Relaxed structures from a DFT study of Se on N's site at the threading edge (a-type) dislocation in AlN (P63mc)

They can include metastable forms and reference structures, such as a clean host or a free molecule. Learned potentials proposed many of the starting structures, and made any amorphous part.

The defect in the dipole's cell (Al340N339Se, charge -1), relaxed in r2SCAN:
680
Lattice="26.4386 0 -0.0002 1.6211 26.9622 -0.0001 0 0 9.9566" pbc="T T T"
Al 20.864 18.812 0.012
Se 20.567 21.619 1.748
N 8.979 9.051 1.823
N 20.805 18.88 1.766
N 23.523 19.03 1.803
N 24.283 21.883 1.838
N 18.925 0.18 1.897
N 22.221 0.176 1.895
N 25.522 0.283 1.894
N 2.399 0.449 1.893
N 15.594 0.352 1.897
N 5.708 0.61 1.896
N 12.276 0.554 1.898
N 8.989 0.667 1.899
N 20.576 2.813 1.895
N 23.82 2.842 1.894
N 17.327 2.885 1.897
N 0.657 2.952 1.895
N 3.971 3.12 1.897
N 14.025 3.06 1.899
N 7.327 3.315 1.901
N 10.673 3.286 1.901
N 19.011 5.504 1.893
N 22.191 5.475 1.891
N 25.383 5.529 1.893
N 15.807 5.616 1.899
N 2.173 5.659 1.898
N 12.526 5.832 1.906
N 5.471 5.877 1.906
N 8.985 6.241 1.933
N 20.658 8.176 1.884
N 23.723 8.182 1.883
N 17.613 8.262 1.885
N 26.777 8.282 1.883
N 14.622 8.438 1.882
N 3.336 8.472 1.88
N 11.747 8.719 1.86
N 6.205 8.761 1.856
N 19.205 10.933 1.876
N 22.189 10.874 1.874
N 25.175 10.94 1.874
N 1.682 11.127 1.876
N 16.261 11.105 1.879
N 13.361 11.347 1.874
N 4.584 11.376 1.871
N 7.482 11.614 1.859
N 10.474 11.603 1.86
N 20.708 13.589 1.863
N 23.667 13.59 1.863
N 17.782 13.766 1.873
N 26.585 13.784 1.869
N 3.054 14.027 1.874
N 14.88 14.005 1.877
N 5.983 14.231 1.871
N 11.963 14.22 1.873
N 8.975 14.297 1.87
N 22.195 16.211 1.854
N 19.271 16.389 1.863
N 25.073 16.421 1.851
N 1.529 16.687 1.871
N 16.389 16.664 1.876
N 4.472 16.876 1.874
N 13.461 16.872 1.878
N 7.465 16.974 1.876
N 10.476 16.973 1.877
N 17.972 19.293 1.876
N 26.363 19.339 1.862
N 2.888 19.516 1.873
N 15.033 19.52 1.879
N 5.914 19.629 1.879
N 12.019 19.637 1.881
N 8.969 19.672 1.881
N 16.874 22.094 1.883
N 27.49 22.083 1.873
N 4.229 22.229 1.883
N 7.393 22.317 1.886
N 10.545 22.329 1.887
N 13.695 22.26 1.885
N 22.219 24.47 1.915
N 18.799 24.604 1.913
N 25.589 24.574 1.891
N 2.467 24.752 1.889
N 15.463 24.807 1.892
N 5.737 24.899 1.891
N 12.202 24.947 1.893
N 8.975 24.976 1.892
Al 25.016 18.203 2.449
Al 18.941 1.991 2.474
Al 22.204 1.975 2.474
Al 25.48 2.074 2.474
Al 2.346 2.235 2.475
Al 15.643 2.151 2.475
Al 5.676 2.41 2.476
Al 12.317 2.357 2.476
Al 8.995 2.478 2.476
Al 20.594 4.612 2.477
Al 23.797 4.636 2.477
Al 0.585 4.741 2.478
Al 17.387 4.684 2.478
Al 3.86 4.904 2.481
Al 14.13 4.851 2.481
Al 7.228 5.106 2.498
Al 10.786 5.073 2.503
Al 19.108 7.301 2.481
Al 22.191 7.272 2.479
Al 25.281 7.323 2.481
Al 1.909 7.447 2.484
Al 16.052 7.411 2.484
Al 4.902 7.637 2.486
Al 13.057 7.599 2.487
Al 7.714 7.939 2.496
Al 10.224 7.908 2.492
Al 20.681 9.969 2.479
Al 23.699 9.975 2.478
Al 17.683 10.059 2.481
Al 26.701 10.077 2.479
Al 14.733 10.238 2.481
Al 3.215 10.268 2.479
Al 6.112 10.531 2.476
Al 11.834 10.498 2.477
Al 8.975 10.749 2.475
Al 19.204 12.72 2.477
Al 22.186 12.658 2.474
Al 25.172 12.726 2.475
Al 1.667 12.923 2.474
Al 16.269 12.902 2.479
Al 13.362 13.137 2.478
Al 4.576 13.163 2.476
Al 7.493 13.364 2.479
Al 10.453 13.354 2.48
Al 20.691 15.363 2.469
Al 23.678 15.361 2.472
Al 17.772 15.555 2.483
Al 26.586 15.577 2.468
Al 3.051 15.82 2.474
Al 14.872 15.799 2.479
Al 5.99 16.004 2.478
Al 11.946 15.996 2.48
Al 8.971 16.066 2.48
Al 22.155 17.972 2.468
Al 19.349 18.179 2.493
Al 1.455 18.482 2.47
Al 16.445 18.452 2.481
Al 4.427 18.661 2.474
Al 13.497 18.658 2.479
Al 7.451 18.754 2.476
Al 10.486 18.753 2.478
Al 23.004 20.672 2.51
Al 18.266 20.999 2.545
Al 25.975 21.101 2.456
Al 2.683 21.293 2.463
Al 15.22 21.301 2.467
Al 5.832 21.412 2.47
Al 12.099 21.421 2.472
Al 8.97 21.456 2.473
Al 23.971 23.645 2.46
Al 20.48 23.82 2.549
Al 17.064 23.88 2.469
Al 27.3 23.854 2.463
Al 4.136 24.01 2.468
Al 13.796 24.045 2.471
Al 7.37 24.104 2.471
Al 10.579 24.117 2.472
Al 22.21 26.287 2.47
Al 18.839 26.418 2.468
Al 25.519 26.364 2.469
Al 2.398 26.534 2.471
Al 15.516 26.603 2.471
Al 5.704 26.689 2.471
Al 12.231 26.745 2.472
Al 8.977 26.773 2.473
N 7.685 7.842 4.346
N 10.257 7.822 4.346
N 8.974 10.718 4.332
N 20.68 15.341 4.344
N 23.676 15.35 4.346
N 22.126 17.98 4.329
N 25.056 18.15 4.32
N 23.108 20.651 4.31
N 18.938 2.007 4.387
N 22.199 1.987 4.385
N 25.48 2.1 4.383
N 15.641 2.177 4.386
N 2.348 2.266 4.385
N 5.68 2.438 4.39
N 12.309 2.388 4.39
N 8.993 2.503 4.391
N 20.595 4.623 4.381
N 23.795 4.648 4.38
N 17.39 4.698 4.383
N 0.582 4.759 4.381
N 3.855 4.926 4.386
N 14.132 4.871 4.388
N 7.239 5.135 4.395
N 10.764 5.11 4.394
N 19.112 7.298 4.373
N 22.192 7.271 4.373
N 25.277 7.321 4.372
N 1.894 7.439 4.37
N 16.065 7.401 4.372
N 4.87 7.611 4.364
N 13.088 7.575 4.366
N 17.678 10.043 4.369
N 20.679 9.957 4.367
N 23.701 9.963 4.366
N 26.706 10.061 4.366
N 3.221 10.246 4.366
N 14.728 10.218 4.369
N 6.116 10.501 4.355
N 11.829 10.469 4.358
N 22.186 12.642 4.358
N 19.193 12.701 4.362
N 25.181 12.709 4.359
N 1.686 12.896 4.363
N 16.257 12.884 4.369
N 4.593 13.138 4.362
N 13.347 13.114 4.366
N 7.501 13.342 4.354
N 10.444 13.332 4.355
N 17.768 15.548 4.37
N 26.61 15.541 4.353
N 3.07 15.796 4.363
N 14.863 15.782 4.368
N 6.002 15.988 4.362
N 11.936 15.978 4.365
N 8.971 16.053 4.363
N 19.337 18.194 4.368
N 1.473 18.461 4.358
N 16.443 18.455 4.367
N 4.437 18.65 4.366
N 13.491 18.647 4.372
N 7.454 18.748 4.369
N 10.483 18.746 4.37
N 18.246 21.128 4.413
N 26.022 21.111 4.373
N 2.697 21.3 4.374
N 15.19 21.312 4.372
N 5.836 21.419 4.375
N 12.089 21.425 4.376
N 8.969 21.461 4.376
N 23.963 23.669 4.385
N 17.034 23.924 4.379
N 27.303 23.885 4.38
N 4.139 24.034 4.38
N 7.372 24.122 4.381
N 10.578 24.134 4.381
N 13.787 24.067 4.383
N 22.182 26.27 4.39
N 18.838 26.433 4.377
N 25.516 26.393 4.384
N 2.401 26.568 4.382
N 15.507 26.642 4.385
N 5.708 26.718 4.384
N 8.978 26.796 4.385
N 12.227 26.771 4.386
N 20.412 23.65 4.467
Al 12.538 5.841 4.942
Al 5.454 5.885 4.94
Al 8.979 6.299 4.862
Al 8.978 8.993 4.945
Al 22.168 16.257 4.941
Al 23.524 18.991 4.922
Al 26.345 19.315 4.949
Al 18.918 0.192 4.958
Al 22.208 0.176 4.959
Al 25.519 0.305 4.961
Al 15.594 0.377 4.96
Al 2.398 0.476 4.962
Al 5.707 0.632 4.962
Al 12.272 0.581 4.961
Al 8.987 0.686 4.961
Al 20.575 2.827 4.962
Al 17.328 2.904 4.961
Al 23.817 2.856 4.961
Al 0.654 2.975 4.961
Al 3.968 3.145 4.96
Al 14.026 3.084 4.96
Al 7.325 3.339 4.954
Al 10.672 3.314 4.954
Al 19.017 5.514 4.962
Al 22.191 5.486 4.962
Al 25.377 5.54 4.961
Al 15.818 5.627 4.958
Al 2.16 5.671 4.957
Al 20.66 8.177 4.966
Al 23.721 8.184 4.965
Al 17.618 8.259 4.967
Al 26.772 8.279 4.965
Al 14.631 8.426 4.968
Al 3.327 8.458 4.966
Al 6.208 8.725 4.958
Al 11.745 8.687 4.959
Al 19.201 10.929 4.967
Al 22.188 10.874 4.966
Al 25.177 10.936 4.965
Al 1.689 11.111 4.965
Al 16.257 11.095 4.968
Al 13.352 11.327 4.966
Al 4.595 11.354 4.964
Al 7.492 11.587 4.964
Al 10.463 11.575 4.964
Al 20.704 13.594 4.964
Al 23.664 13.595 4.962
Al 17.783 13.769 4.968
Al 26.597 13.766 4.962
Al 3.067 14.006 4.963
Al 14.872 13.99 4.967
Al 5.994 14.212 4.966
Al 11.952 14.201 4.967
Al 8.975 14.282 4.966
Al 19.305 16.437 4.963
Al 25.079 16.401 4.955
Al 1.533 16.667 4.958
Al 16.398 16.661 4.967
Al 4.478 16.861 4.965
Al 13.459 16.855 4.969
Al 7.468 16.963 4.967
Al 10.475 16.961 4.968
Al 20.848 19.245 4.994
Al 18.015 19.311 4.963
Al 2.881 19.505 4.964
Al 15.043 19.512 4.971
Al 5.912 19.625 4.967
Al 12.021 19.63 4.97
Al 8.969 19.668 4.968
Al 24.287 21.841 4.954
Al 16.802 22.133 4.97
Al 27.495 22.09 4.963
Al 4.227 22.238 4.964
Al 7.391 22.324 4.966
Al 10.542 22.335 4.966
Al 13.681 22.266 4.967
Al 22.205 24.414 4.957
Al 18.757 24.618 4.955
Al 25.579 24.586 4.958
Al 2.462 24.775 4.962
Al 15.448 24.841 4.964
Al 5.736 24.919 4.963
Al 8.974 24.992 4.964
Al 12.199 24.965 4.964
Al 20.076 21.692 5.1
N 11.747 8.721 6.838
N 6.205 8.76 6.835
N 8.979 9.051 6.801
N 4.585 11.375 6.85
N 7.483 11.614 6.837
N 10.475 11.603 6.838
N 20.71 13.596 6.843
N 23.667 13.587 6.838
N 26.59 13.776 6.848
N 5.984 14.231 6.849
N 8.977 14.297 6.849
N 22.193 16.204 6.801
N 25.087 16.402 6.836
N 19.316 16.457 6.844
N 1.533 16.683 6.849
N 23.586 18.96 6.783
N 17.998 19.33 6.835
N 26.378 19.328 6.837
N 18.724 24.667 6.848
N 18.919 0.175 6.879
N 22.207 0.157 6.874
N 25.516 0.276 6.873
N 2.397 0.447 6.872
N 15.584 0.37 6.875
N 5.707 0.61 6.875
N 12.271 0.56 6.876
N 8.987 0.668 6.877
N 20.575 2.812 6.872
N 23.816 2.836 6.872
N 0.655 2.949 6.873
N 17.327 2.886 6.875
N 3.97 3.119 6.875
N 14.022 3.066 6.876
N 7.326 3.315 6.879
N 10.671 3.289 6.879
N 19.012 5.504 6.871
N 22.191 5.474 6.869
N 25.382 5.526 6.871
N 15.807 5.618 6.877
N 2.172 5.657 6.876
N 12.525 5.835 6.885
N 5.47 5.876 6.885
N 8.985 6.242 6.912
N 20.658 8.177 6.862
N 23.723 8.182 6.861
N 17.614 8.264 6.863
N 26.777 8.28 6.861
N 14.624 8.441 6.861
N 3.336 8.471 6.858
N 19.206 10.937 6.854
N 22.188 10.875 6.852
N 25.175 10.938 6.852
N 1.683 11.124 6.855
N 16.265 11.114 6.858
N 13.363 11.349 6.853
N 17.795 13.79 6.855
N 3.056 14.025 6.852
N 14.885 14.012 6.856
N 11.965 14.221 6.851
N 16.402 16.682 6.855
N 4.475 16.876 6.852
N 13.467 16.872 6.856
N 7.467 16.974 6.854
N 10.479 16.972 6.855
N 20.946 19.144 6.9
N 2.894 19.516 6.851
N 15.043 19.525 6.861
N 5.917 19.629 6.857
N 12.022 19.636 6.861
N 8.971 19.671 6.859
N 24.21 21.831 6.866
N 16.804 22.128 6.863
N 27.475 22.075 6.865
N 4.225 22.227 6.864
N 7.391 22.316 6.865
N 10.541 22.329 6.867
N 13.681 22.262 6.869
N 22.193 24.421 6.866
N 25.572 24.553 6.873
N 2.462 24.747 6.869
N 15.446 24.823 6.875
N 5.736 24.899 6.87
N 8.973 24.976 6.871
N 12.197 24.95 6.872
N 19.946 21.992 7.16
Al 20.382 23.793 7.348
Al 22.187 12.659 7.45
Al 20.699 15.372 7.444
Al 23.677 15.355 7.44
Al 17.802 15.594 7.446
Al 26.597 15.564 7.449
Al 22.193 17.938 7.398
Al 25.057 18.175 7.441
Al 19.426 18.28 7.409
Al 1.467 18.481 7.446
Al 22.854 20.529 7.405
Al 18.288 21.087 7.394
Al 25.943 21.079 7.43
Al 2.676 21.29 7.444
Al 5.83 21.411 7.449
Al 23.933 23.617 7.436
Al 27.29 23.848 7.444
Al 17.05 23.9 7.444
Al 4.133 24.009 7.447
Al 13.791 24.048 7.45
Al 22.191 26.254 7.445
Al 25.509 26.35 7.447
Al 18.823 26.433 7.45
Al 2.395 26.53 7.45
Al 18.942 1.989 7.451
Al 22.199 1.965 7.451
Al 25.476 2.068 7.453
Al 2.344 2.234 7.454
Al 15.639 2.16 7.454
Al 5.675 2.41 7.454
Al 12.315 2.362 7.455
Al 8.994 2.479 7.454
Al 20.594 4.611 7.455
Al 23.795 4.633 7.455
Al 0.584 4.739 7.457
Al 17.388 4.686 7.456
Al 3.86 4.903 7.459
Al 14.128 4.855 7.46
Al 7.227 5.106 7.476
Al 10.784 5.075 7.482
Al 19.108 7.302 7.459
Al 22.191 7.271 7.457
Al 25.281 7.322 7.458
Al 1.909 7.446 7.462
Al 16.052 7.413 7.462
Al 4.902 7.636 7.464
Al 13.058 7.602 7.465
Al 7.715 7.938 7.474
Al 10.225 7.909 7.47
Al 20.681 9.97 7.456
Al 23.698 9.974 7.456
Al 17.685 10.062 7.459
Al 26.701 10.075 7.457
Al 14.736 10.243 7.458
Al 3.216 10.267 7.457
Al 6.112 10.531 7.455
Al 11.835 10.5 7.455
Al 8.976 10.749 7.453
Al 19.207 12.726 7.454
Al 25.172 12.723 7.451
Al 1.67 12.919 7.454
Al 16.278 12.916 7.455
Al 13.366 13.141 7.456
Al 4.578 13.162 7.454
Al 7.494 13.364 7.458
Al 10.455 13.355 7.458
Al 3.055 15.819 7.452
Al 14.886 15.807 7.455
Al 5.993 16.004 7.456
Al 11.951 15.996 7.458
Al 8.973 16.066 7.458
Al 16.479 18.474 7.454
Al 4.431 18.66 7.452
Al 13.506 18.658 7.456
Al 7.452 18.754 7.455
Al 10.489 18.753 7.456
Al 15.209 21.307 7.455
Al 12.094 21.42 7.453
Al 8.968 21.455 7.452
Al 7.369 24.103 7.45
Al 10.577 24.118 7.451
Al 15.511 26.614 7.45
Al 5.702 26.688 7.45
Al 12.229 26.747 7.451
Al 8.976 26.773 7.451
Al 20.05 21.949 9.152
N 25.277 7.32 9.35
N 1.895 7.438 9.348
N 4.87 7.611 9.342
N 13.087 7.575 9.344
N 7.685 7.842 9.324
N 10.257 7.822 9.324
N 17.677 10.041 9.346
N 20.678 9.955 9.345
N 23.702 9.961 9.344
N 26.708 10.059 9.344
N 3.222 10.246 9.344
N 14.727 10.217 9.346
N 6.116 10.501 9.334
N 11.829 10.469 9.336
N 8.974 10.718 9.31
N 22.187 12.635 9.335
N 19.19 12.696 9.339
N 25.188 12.699 9.336
N 1.686 12.898 9.342
N 16.254 12.882 9.344
N 4.593 13.139 9.341
N 13.347 13.115 9.344
N 7.501 13.342 9.332
N 10.444 13.333 9.333
N 20.683 15.328 9.327
N 23.694 15.319 9.319
N 17.761 15.542 9.333
N 26.608 15.548 9.334
N 3.069 15.798 9.341
N 14.862 15.783 9.345
N 6.001 15.989 9.341
N 11.937 15.979 9.343
N 8.971 16.053 9.341
N 22.214 17.863 9.259
N 19.317 18.169 9.285
N 25.033 18.174 9.316
N 1.462 18.464 9.338
N 16.462 18.457 9.347
N 13.498 18.647 9.349
N 4.432 18.651 9.345
N 7.453 18.748 9.347
N 10.486 18.747 9.348
N 22.835 20.668 9.259
N 18.35 21.074 9.306
N 25.94 21.097 9.343
N 20.428 23.799 9.282
N 18.938 2.014 9.363
N 22.201 1.992 9.361
N 25.479 2.098 9.361
N 15.639 2.181 9.366
N 2.347 2.264 9.363
N 5.68 2.437 9.368
N 12.31 2.385 9.37
N 8.994 2.501 9.369
N 20.596 4.625 9.359
N 23.796 4.649 9.358
N 17.389 4.699 9.361
N 0.582 4.758 9.359
N 3.855 4.925 9.365
N 14.131 4.872 9.366
N 7.239 5.135 9.373
N 10.764 5.109 9.373
N 19.112 7.298 9.351
N 22.192 7.27 9.351
N 16.065 7.401 9.35
N 2.673 21.297 9.353
N 15.238 21.309 9.365
N 5.83 21.418 9.354
N 12.103 21.425 9.357
N 8.971 21.461 9.355
N 23.923 23.674 9.359
N 17.075 23.909 9.37
N 27.287 23.878 9.357
N 4.134 24.031 9.358
N 7.372 24.121 9.359
N 10.581 24.132 9.36
N 13.798 24.063 9.362
N 22.188 26.29 9.366
N 18.833 26.447 9.371
N 25.511 26.389 9.36
N 2.398 26.563 9.36
N 15.513 26.634 9.366
N 5.707 26.716 9.363
N 8.979 26.795 9.364
N 12.229 26.768 9.365
Al 8.979 6.299 9.841
Al 18.922 0.203 9.933
Al 22.211 0.184 9.934
Al 25.516 0.303 9.938
Al 15.593 0.381 9.94
Al 2.396 0.473 9.94
Al 5.707 0.631 9.94
Al 12.275 0.576 9.94
Al 8.989 0.684 9.939
Al 20.577 2.83 9.939
Al 17.328 2.906 9.939
Al 23.819 2.858 9.939
Al 0.654 2.974 9.939
Al 3.967 3.144 9.938
Al 14.025 3.085 9.939
Al 7.325 3.338 9.933
Al 10.672 3.312 9.933
Al 19.017 5.514 9.94
Al 22.192 5.486 9.94
Al 25.378 5.54 9.939
Al 15.817 5.627 9.937
Al 2.16 5.67 9.935
Al 12.538 5.841 9.921
Al 5.454 5.885 9.919
Al 20.66 8.176 9.944
Al 23.722 8.182 9.943
Al 17.618 8.258 9.945
Al 26.773 8.278 9.944
Al 14.63 8.426 9.945
Al 3.327 8.459 9.944
Al 6.208 8.725 9.936
Al 11.744 8.687 9.937
Al 8.978 8.993 9.923
Al 19.2 10.925 9.946
Al 22.188 10.868 9.944
Al 25.18 10.93 9.944
Al 1.689 11.112 9.943
Al 16.255 11.094 9.945
Al 13.352 11.327 9.944
Al 4.595 11.355 9.943
Al 7.492 11.587 9.942
Al 10.463 11.575 9.942
Al 20.702 13.578 9.944
Al 23.673 13.575 9.943
Al 17.778 13.761 9.943
Al 26.596 13.769 9.94
Al 3.067 14.007 9.942
Al 14.871 13.99 9.944
Al 5.994 14.212 9.944
Al 11.952 14.201 9.945
Al 8.975 14.282 9.944
Al 19.286 16.396 9.942
Al 25.072 16.407 9.931
Al 1.532 16.669 9.939
Al 16.396 16.657 9.943
Al 4.477 16.861 9.944
Al 13.459 16.855 9.947
Al 7.467 16.963 9.946
Al 10.475 16.961 9.947
Al 23.481 19.017 9.895
Al 18.029 19.303 9.947
Al 26.333 19.316 9.935
Al 2.873 19.504 9.944
Al 15.053 19.506 9.948
Al 5.909 19.625 9.946
Al 12.026 19.628 9.948
Al 8.97 19.668 9.947
Al 24.182 21.837 9.885
Al 16.89 22.101 9.937
Al 27.454 22.081 9.93
Al 4.215 22.235 9.941
Al 7.39 22.323 9.943
Al 10.549 22.334 9.944
Al 13.706 22.262 9.944
Al 22.18 24.448 9.929
Al 18.797 24.634 9.941
Al 25.564 24.58 9.933
Al 2.455 24.769 9.939
Al 15.466 24.828 9.94
Al 5.734 24.916 9.941
Al 8.976 24.99 9.942
Al 12.205 24.961 9.942
Al 22.195 16.183 9.951
